Calculated properties

Q: What does PET-OMAD-S (machine-learned potential) give for hexagonal C2MgSiTi4 [P-6m2, #187]?
A: The second-order elastic constant C44 is 54.91 GPa, the isotropic Poisson ratio (VRH) is 0.238, the longitudinal sound velocity vl (polycrystalline) is 7.240 km s⁻¹, the S-wave velocity of the polycrystalline material is 4.243 km s⁻¹ and the θD^el is 584.4 K.